Calculated properties

formula  system  method  remark  result
CO adsorbed on F-bearing α-quartz SiO2(0001) (9.7 F per nm²)  intact molecule, surface coverage 0.70 nm^-2  r2SCAN+rVV10  -  E_def(surface) 0.01 eV; adsorbate deformation energy 0.00 eV; interaction energy (E_int) of the distorted fragments, adsorbate and surface -0.16 eV; dispersion component of the adsorption energy from the nonlocal correlation functional -0.08 eV; ZPE change on adsorption 0.02 eV; highest-frequency harmonic mode of the adsorbate 2203 1/cm
CH4 adsorbed on bare 4H-SiC(11-20)  intact molecule, surface coverage 0.93 nm^-2  r2SCAN+rVV10  -  E_def(surface) 0.01 eV; adsorbate deformation energy 0.03 eV; interaction energy (E_int) of the distorted fragments, adsorbate and surface -0.26 eV; dispersion component of the adsorption energy from the nonlocal correlation functional -0.13 eV; ZPE change on adsorption 0.02 eV; highest-frequency harmonic mode of the adsorbate 3166 1/cm
SiMe3Cl adsorbed on bare Ni(100)  coverage 1.04 per nm², intact  r2SCAN+rVV10  at best metastable, as a reacted form is lower in r2SCAN+rVV10  E_def(surface) 0.07 eV; adsorbate deformation energy 0.06 eV; interaction energy (E_int) of the distorted fragments, adsorbate and surface -1.02 eV; dispersion component of the adsorption energy from the nonlocal correlation functional -0.43 eV